At the PBE0-D3(BJ) on r²SCAN+rVV10 geometries level, one He atom in hydrogenated amorphous silicon carbide (SiC:H) with 42% H (modelled as Si40C44H60) (at one cell's lowest site, centred 2.12 Å from the nearest atom of the undisturbed glass, closest contact He to H 2.13 Å) (remark: not checked against measurements; the glass is a bond-switching model) shows an E(host + dissolved gas) − E(host) − E(free gas) of 0.02 eV.
According to r²SCAN, the F interstitial (Fᵢ) in iridium oxide (IrO₂) (space group P4₂/mnm) (F absorbed from F₂ gas into its preferred site, coordinated to 2 Ir and 6 O) (remark: not checked against measurements) has a solution energy without ZPE correction of 1.88 eV and an E_sol (with ZPE) of 1.93 eV.